Rb2CuCl2F2 (I4/mmm, #139)
functional: r²SCAN+U
V/N: 21.6 Å3/atom

La3Ir3Si2 (Pnma, #62)
functional: r²SCAN
computed Eg (with SOC): 0.00 eV